According to r2SCAN+rVV10, trigonal HgReCl6(11-26) (P-31c, #163) has a surface energy σ of 0.22 J m-2.

According to r²SCAN, the (100) surface of Mn2Pd2B (P4/mmm) has a surface energy σ of 1.39 J m-2.

According to r²SCAN, the (100) surface of YZr2NbO8 (I-42m) has a surface energy σ of 1.61 J m-2.

According to r2SCAN+rVV10, the (0001) surface of ZrNbMn4 (R3m) has a surface energy σ of 2.36 J m-2.

At the r²SCAN level, monoclinic Hg3Cd4Te6I2(1 0 0) (Cm, #8) shows a surface energy σ of 0.18 J m-2.

According to r²SCAN, trigonal ordered HfNbMn3Ga0.5Al0.5(10-11) (P-3m1, #164) has a surface energy σ of 2.24 J m-2.

At the r²SCAN level, tetragonal Fe9Si(2 0 1) (P4/mmm, #123) shows a surface energy σ of 2.37 J m-2.

At the r2SCAN+rVV10 level, tetragonal AgMn2AlTe4(0 0 1) (P-4m2, #115) shows a surface energy σ of 0.15 J m-2.